First-principles data

Within r²SCAN+rVV10, the reaction C4H9S* → C4H8 + SH* at a full inhibitor layer of butanethiol (bound by BuSH → C4H9S* + H*; 0.7 per nm²) on dried amorphous SiO2 surface exposing strained Si sites (free OH density 1.4 nm⁻²) (slab cell with a surface area of 1.45 nm²) (remark: one patch of a glass that a learned potential made; the slab has a lower form) is found to have a newly formed H-S bond length in the product of 1.35 Å.

Within r²SCAN+rVV10, the etch reaction MgF2(s) + pyridine(g) → MgF2(py)(g) (py = pyridine) of bulk crystalline MgF2 (P42/mnm) is found to have an overall reaction energy per removed atom of 2.88 eV.